## otherwise H-passivated Si(001)-(2×1) surface, band of the bend of SiH bonded to B and two Si (mixed with the rock of BH2 bonded to Ge and Si; one mode per cell) at the reacting site after the step BH3(g) → BH2* + H* (at the two atoms of one dimer (bare Si and bare Ge)), 2.4 nm² surface cell
r2SCAN+rVV10 results
remark: the product may have lower forms
harmonic wavenumber: 633 cm-1
harmonic wavenumber with D in place of H: 490 cm-1

## zircon-type hafnium orthosilicate, complex of a H interstitial and Si on the Hf site, charge +1, C1 symmetry, local vibrational mode: the highest of 3, mainly a stretch of O-H
r2SCAN results
remark: rough, as the stretch pulls hard on its neighbours
harmonic wavenumber: 3131 cm-1
harmonic wavenumber (D in place of the defect's H): 2285 cm-1
harmonic wavenumber (¹⁸O in place of ¹⁶O at an O 1.00 Å from the defect's H): 3120 cm-1

## zinc-blende SiGe in F-43m, interstitial H next to interstitial H, an ordered alloy, charge 0, C2v symmetry, local vibrational mode: the 3rd highest of 4, mainly a rattling of the whole H2 molecule
r2SCAN results
harmonic wavenumber: 694 cm-1
harmonic wavenumber (64-site cell, one k-point): 711 cm-1
harmonic wavenumber (D in place of H at both of the defect's H): 499 cm-1

## gaseous SiHClBr⁺, singlet, cation of: bromochlorosilyl radical
ωB97X-D3(BJ) results
harmonic wavenumber (mode 1 of 6 in ascending order): 173 cm-1
harmonic wavenumber (mode 2 of 6 in ascending order): 500 cm-1
harmonic wavenumber (mode 3 of 6 in ascending order): 524 cm-1
harmonic wavenumber (mode 4 of 6 in ascending order): 707 cm-1
harmonic wavenumber (mode 5 of 6 in ascending order): 813 cm-1
harmonic wavenumber (mode 6 of 6 in ascending order): 2361 cm-1

## wurtzite AlN in P63mc, Ge on Al's site next to Si on Al's site, charge 0, Cs symmetry, local vibrational mode: the only one, mainly a stretch of N-Si
PBEsol at r2SCAN's lattice results
harmonic wavenumber: 952 cm-1

## β-phase Si₃N₄ (0001) surface with areal densities of 6.0 NH₂/nm² and 6.0 NH/nm², band of the rock of CH3 bonded to N (the 3rd highest in wavenumber of 4 such; one mode per cell) at the reacting site after the step N-H* + SiMe3(NMe2) → N-SiMe2(NMe2)* + CH4, 1.5 nm² surface cell
rev-vdW-DF2 results
remark: such values missed their lab check in r2SCAN+rVV10; the product may have lower forms
harmonic wavenumber: 1086 cm-1

## ordered Hf₀.₅Zr₀.₅O₂ in Pc, #7, complex of a H interstitial and a Ta dopant on a Hf site, polar orthorhombic phase, Hf and Zr in alternate (001) planes, charge 0, C1 symmetry, local vibrational mode: the 3rd highest of 3
r2SCAN results
harmonic wavenumber: 1195 cm-1
harmonic wavenumber (D in place of the defect's H): 879 cm-1

## gaseous TiF(OH)⁻, doublet, anion of: fluoro(hydroxo)titanium
ωB97X-D3(BJ) results
harmonic wavenumber (mode 2 of 6 in ascending order): 273 cm-1
harmonic wavenumber (mode 3 of 6 in ascending order): 278 cm-1
harmonic wavenumber (mode 4 of 6 in ascending order): 552 cm-1
harmonic wavenumber (mode 5 of 6 in ascending order): 678 cm-1
harmonic wavenumber (mode 6 of 6 in ascending order): 4054 cm-1

## sapphire (aluminium oxide), complex of a H interstitial and a Hf dopant on an Al site, charge -1, C1 but nearly C3 symmetry, local vibrational mode: the 3rd highest of 3
HSE06 at r2SCAN's lattice results
harmonic wavenumber: 1179 cm-1

## gaseous CuF2, name: copper difluoride
ωB97X-D3(BJ) results
harmonic wavenumber (mode 1 of 4 in ascending order): 190 cm-1
harmonic wavenumber (mode 2 of 4 in ascending order): 191 cm-1
harmonic wavenumber (mode 3 of 4 in ascending order): 615 cm-1
harmonic wavenumber (mode 4 of 4 in ascending order): 741 cm-1

## gaseous TiHF2⁻, triplet, anion of: difluorohydridotitanium
ωB97X-D3(BJ) results
harmonic wavenumber (mode 1 of 6 in ascending order): 155 cm-1
harmonic wavenumber (mode 2 of 6 in ascending order): 182 cm-1
harmonic wavenumber (mode 3 of 6 in ascending order): 402 cm-1
harmonic wavenumber (mode 4 of 6 in ascending order): 526 cm-1
harmonic wavenumber (mode 5 of 6 in ascending order): 604 cm-1
harmonic wavenumber (mode 6 of 6 in ascending order): 1390 cm-1

## HfO2 in Pca21, Si on Hf's site next to interstitial H, charge -1, C1 symmetry, local vibrational mode: the highest of 6, mainly a stretch of Si-H
PBEsol at r2SCAN's lattice results
harmonic wavenumber: 2597 cm-1